Crystal; Space group; System; Theory; Remark; Result
Rh(111) (clean surface); -; ordered monolayer of the phosphonic acid C11H25O3P (R-PO(OH)2 → RPO3H* + ½ H2, R = undecyl), packing density 4.02 molecules/nm², 1 per supercell; optB88-vdW on rev-vdW-DF2 geometries; not checked against measurements; energy of reaction per attached molecule starting from the unfunctionalised substrate and the gas (negative if downhill) -2.82 eV
OsAl; Pm-3m, no. 221; vacancy-mediated Au diffusion, Al-site substitutional–vacancy pair, vacancy also on the Al site; r²SCAN; "this method missed its lab check; a lower, disordered structure isn't counted; an upper bound"; extrinsic diffusion activation energy (fixed vacancy concentration) 3.61 eV
gaseous Si(SiH3); -; name: (silyl)silicon; binary-encounter-Bethe (BEB) theory on G0W0 levels//ωB97X-D3(BJ); this method missed its lab check; maximum total ionisation cross section by electron impact 9.44 Å²
monoclinic HfO2; P21/c; Lu on Hf's site next to Si on Hf's site, charge 0, spin 1/2, about C1 symmetry; HSE06; a lower, rearranged state exists; "total hafnium spin population -0.02 electrons; total lutetium spin population 0.00 electrons; total oxygen spin population 1.02 electrons; total silicon spin population 0.00 electrons"
amorphous Ga-Zn oxide (Ga:Zn = 5:1); -; "Zn atom (bonded to 4 O; 3.16 Å from the defect) at interstitial H (charge -1; as a hydroxyl; nearest metals Ga at 2.3 Å, Zn at 2.4 Å, Ga at 2.6 Å, Ga at 3.1 Å and Zn at 3.2 Å)"; r²SCAN; "such values missed their lab check; a learned potential made the glass; metals trap two of the electrons"; "⁶⁷Zn quadrupole coupling C_Q (eQV_zz/h) 21.4 MHz; EFG asymmetry parameter η 0.54"
wurtzite GaN; -; Li_{i}–As_{N}, most favourable atomic arrangement for each defect charge; r²SCAN; "the pair may not be bound; one charge would lose its carrier to a band; not checked against measurements"; "(2+/+) double donor level above the valence band -0.22 eV; d(ET − EV)/dp, +2/+1 level -3 meV/GPa; ∂(E_CBM − ε(+2/+1))/∂P 39 meV/GPa"
Cu2O; Pn-3m, no. 224; Vac_{Cu}–Zn_{Cu}, most favourable atomic arrangement for each defect charge; HSE06; not checked against measurements; "lowest eigenvalue of the elastic dipole tensor in charge state 0 (positive for lattice expansion) -16.1 eV; P2 (q = 0), elastic dipole tensor eigenvalue with P1 ≤ P2 ≤ P3 (positive for expansion) -11.5 eV; largest principal value of the elastic dipole tensor in charge state 0 (positive for lattice expansion) -10.6 eV"
gaseous HNSi; -; name: iminosilylene; binary-encounter-Bethe (BEB) theory on G0W0 levels//ωB97X-D3(BJ); not checked against measurements; electron impact energy at maximum σ_ion 64 eV
monoclinic (P21/c) Hf0.5Zr0.5O2 with Zn on 6.25% of the cation sites and W on 6.25% of the cation sites; -; stress-free, one quasi-random Hf14Zr14Zn2W2O64 cell; PBEsol; -; "εr^S (static, mean) 21.0; minimum principal value of the static relative permittivity tensor at fixed strain 17.4; intermediate principal static dielectric constant (strain-clamped) 22.1; largest principal static εr at constant strain 23.6"
uncoated NiAl(110) substrate; -; ordered monolayer of the thiol C4H10S (R-SH → RS* + ½ H2, R = butyl), packing density 3.46 molecules/nm², 2 per supercell; optB88-vdW on rev-vdW-DF2 geometries; "not checked against measurements; noisy by about 0.05 eV"; WF of the uncoated surface 4.88 eV
beta-Ga2O3; C2/m; Ge on Ga's site next to Ti on Ga's site, charge +1, spin 1/2, on the Ga site with 4 O at a mean 1.84 Å and the Ga site with 6 O at a mean 2.00 Å, about C1 symmetry, nucleus: Ge with 4 O at 1.75 to 1.77 Å, part of the defect, 3.34 Å from the atom with the most spin; PBEsol on HSE06 geometries; "rough, as it's sensitive to the k-mesh; the isotropic part lacks core polarization"; "a_iso(⁷³Ge) -6.78 MHz; uniaxial part (A∥ − A_iso)/2 of the Ge-73 hyperfine tensor -0.19 MHz"
polar orthorhombic (space group No. 29) ZrO2 co-substituted with La (6.25% of cation sites) and Sc (6.25% of cation sites) plus compensating O-site vacancies (3.12% of O sites); -; cell and ions relaxed to zero stress, single Zr28La2Sc2O62 SQS cell; HSE06; a more distorted form of the stress-free polar phase is lower; "εr^S (static, mean) 25.9; static relative permittivity εr along the long axis a at constant strain 21.9; κ along b (static, fixed strain) 26.0; static dielectric constant along the polar c axis at fixed strain 29.8"
Ca-Ta co-doped m-HfO2 (P21/c), 6.25 cat% Ca and 12.5 cat% Ta; -; cell and ions relaxed to zero stress, single Hf26Ta4Ca2O64 SQS cell; r²SCAN; not checked against measurements; energy relative to the polar orthorhombic Pca2_1 phase -73.9 meV per formula unit
Sb2Te3; -; primary knock-on tellurium atom, tetradymite-type (R-3m), 3-fold Sb coordination of the PKA, 140 atoms, 0 K, r2SCAN+rVV10 lattice constants, PKA launched ~3° from the bond vector to one neighbour, 3° from the nearest PKA→neighbour bond vector, polar angle 53° from c, passing 0.2 Å from the Sb atom 3.0 Å along its path, one run with E_PKA = 35.7 eV; r2SCAN molecular dynamics; -; "instantaneous KE of the primary recoil (t = 77.41 fs) 0.64 eV; instantaneous KE of the primary recoil (t = 116.74 fs) 0.53 eV; instantaneous KE of the primary recoil (t = 174.71 fs) 0.73 eV; instantaneous KE of the primary recoil (t = 260.64 fs) 0.48 eV; instantaneous KE of the primary recoil (t = 394.69 fs) 0.20 eV; instantaneous KE of the primary recoil (t = 589.69 fs) 0.19 eV"
amorphous In-Zn-O with In:Zn = 2:1; -; "In atom (bonded to 6 O; 3.00 Å from the defect) at interstitial H (charge -1; as a hydroxyl; nearest metals Zn at 2.5 Å, Zn at 2.7 Å, In at 2.7 Å, In at 3.0 Å and In at 3.0 Å)"; LAK on r2SCAN geometries; "such values missed their lab check, which had only other elements; a learned potential made the glass; the structure isn't a minimum in HSE06; it may ionize in a larger cell; metals trap two of the electrons, and in HSE06 such forms are almost never as stable as charge +1; includes a lasting rearrangement of the glass"; ¹¹⁵In quadrupole coupling C_Q (eQV_zz/h) 148 MHz
bare hexagonal La2O3(0001); -; ordered monolayer of the carboxylic acid C13H26O2 (R-COOH → RCOO* + H*, R = dodecyl, H* on a surface anion); rev-vdW-DF2; "this kind of calculation missed its lab check; at one density or more, includes a rearrangement of the surface"; energetically most favorable coverage on a per-molecule basis (out of 2.99, 3.74 and 4.99) 3.74 molecules/nm²